Simulation summary

* Al$_3$AsSb$_2$ in P3m1, No. 156, external pressure of 2 GPa: HSE06 calculated band gap 1.20 eV
* Ca$_2$AgAuO$_4$ in C2/m, No. 12: HSE06 calculated band gap 2.40 eV
* CsCd2GaSe4 in I-42m: r2SCANh (remark: doubtful: a reported test of magnetic order or of stability may not show what is said of it) calculated band gap 1.12 eV
* Hf4AgZnN2 in P-6m2: r2SCAN+SOC calculated band gap 0.00 eV